the reaction cyclo[C(C(C)(CH))CHCHCCHCH]* → CHCHC(C(C)(CH))CHCHC* on Ru(10-11) by rev-vdW-DF2 => d(C–C) at the saddle point for the bond being cleaved 1.85 Å, abs(ν_imag) at the TS, rigid slab 431 cm^-1, Bader charge on the adsorbate in the transition state (net) -1.65 e, ΔE_ZPE‡ for the forward reaction -0.10 eV